| Formula | Symmetry | Case | Theory | Work function [eV] |
|---|---|---|---|---|
| NiSe | P42/mnm | (101) surface, 9.3 Å film | PBEsol | 5.10 |
| Al2Mn3B2 | Cmmm | (100) slab, 4.3 Å thick | PBEsol | 4.26 |
| In5N2P2Sb | I-4m2 | (100) slab, 7.8 Å thick | HISS | 4.06 |
| Zn2AuZr | F-43m | (110) slab, 11.4 Å thick | r2SCAN | 4.31 |